Calculated properties

At the r²SCAN level, potassium graphite (KC₈) shows a formation energy of -0.05 eV per atom. Measurements on it find a formation enthalpy of -32.1 kJ/mol.
According to r²SCAN, HfTaNb₂ intermetallic in Fm3̄m, no. 225 has a formation energy of 0.08 eV per atom.